r2SCAN meta-GGA predicts that a Ga atom (bonded to 5 O; 2.67 Å from the defect) at interstitial H (charge +1; as a hydroxyl; nearest metals In at 2.5 Å, Zn at 2.5 Å, Zn at 2.5 Å, Ga at 2.7 Å and Ga at 3.0 Å) in amorphous In-Ga-Zn oxide (In:Ga:Zn = 3:1:2) (remark: not checked against measurements; a learned potential made the glass; without the cell's charged background, about 0.2 eV higher per unit of positive charge; with the core hole its sign may differ) has an initial-state contribution to the Ga 1s binding energy shift from the average over Ga atoms in the defect-free film of 0.49 eV and a ΔE_B(Ga 1s, initial state) with respect to the same site in the defect-free cell of 0.30 eV.
HSE06 hybrid DFT gives Mg hopping between interstitial positions in c-BAs (path: the lowest for long-range travel, charge +2) (remark: not checked against measurements) a lowest principal value of the migration dipole tensor, P_saddle − ⟨P_ground⟩ with the ground state averaged over its orientations (positive when it dilates the lattice) of -5.9 eV, a ΔP_2 (ΔP_1 ≤ ΔP_2 ≤ ΔP_3), principal values of the saddle-point elastic dipole minus the orientation-averaged ground-state dipole, positive = expansive of 8.2 eV and a largest principal value of the saddle-point elastic dipole tensor relative to the orientationally averaged ground-state dipole tensor (positive for lattice expansion) of 8.2 eV.
r2SCAN on HSE06 geometries gives O replacing P (O(P)) in cubic InP (No. 216) (charge 0, spin 1/2, about Td symmetry, nucleus: P with 4 In at 2.56 Å, 7.23 Å from the atom with the most spin, mean of 12 alike, the higher in isotropic coupling's size of 2 such) a net spin within the atom's Voronoi cell of 0.001 electrons.
r2SCAN ΔSCF on HSE06 geometries predicts that an O atom (bonded to 3 Al at 1.82 to 1.91 Å; 5.2 Å from the defect's centre; 1.4 Å into the amorphous Al2O3 from the interface at the N face (000-1) of Al0.25Ga0.75N) at an O vacancy (charge +2; 2.9 Å into the amorphous Al2O3 from the interface at the N face (000-1) of Al0.25Ga0.75N) in a stack of Al2O3 film on the Al0.25Ga0.75N(0001) substrate (remark: atoms' shifts narrowly missed their lab check; one small model of the interface; the glass has partly ordered; includes a wider rearrangement of the stack; atoms move off their sites) has a ΔBE(O 1s) vs. the interior mean of defect-free amorphous Al2O3 of 1.56 eV.
transition-state theory on rev-vdW-DF2//r2SCAN+rVV10 gives tricarbonyl(trimethylenemethane)ruthenium adsorbed on a full inhibitor layer of methanethiol (bound by MeSH → CH3S* + ½ H2; 6.3 per nm²), less one molecule per cell, on Ru (0001), bare (surface cell area 1.57 nm², p = 10 Pa) (remark: not checked against measurements; with estimated vibrations) a log10 θ_eq of the intact molecule at 250 °C, neglecting reactions of -9.8.
HSE06-D3(BJ)//r2SCAN+rVV10 gives the reaction O-H* + Mo(C6H6)2 → O-Mo(C6H6)(C6H6·H)* on amorphous Ta2O5 with 4.7 OH/nm² (1.27 nm² of surface per supercell) (remark: not checked against measurements; a structure isn't fully relaxed; one patch of a glass that a learned potential made; the slab has a lower form) a reaction energy from the separated reactants to the adsorbed products of -1.22 eV.
optB88-vdW//rev-vdW-DF2 predicts that CHC(C)OH(a) → CHC(C)O(a) + H(a) on the Ir(211) facet (remark: the same calculation in rev-vdW-DF2 missed its lab check) has an activation energy from the adsorbed reactant of 0.72 eV.
PBEsol ΔSCF on HSE06 geometries gives the mean line of the regular Ge atoms inside the Si0.75Ge0.25 in a stack of nitrided SiO2 on Si0.75Ge0.25(110) strained to Si (remark: one small model of the interface) a Ge 2p binding-energy shift from gaseous GeH4, with the solid referenced to the VBM of Si0.75Ge0.25 and the gas to the vacuum level of -7.58 eV.